Calculated properties

Calculations on an O atom (bonded to 4 In; to 2 In and 1 Ga without the defect; 2.11 Å from the defect) at an O vacancy holding one H (charge -1; as H on metal; the missing O was bonded to 2 In and 1 Ga; nearest metals In at 1.6 Å, In at 2.0 Å, In at 2.9 Å, In at 3.5 Å and Ga at 3.5 Å) in InGaZnO4 in a low-density amorphous state at 5.24 g/cm³ with r2SCAN meta-GGA (remark: such values missed their lab check; a learned potential made the glass; metals trap two of the electrons, and in HSE06 such forms are almost never as stable as charge +1) yield a C_Q (e²qQ/h) of ¹⁷O of 2.72 MHz and a ηQ of 0.51.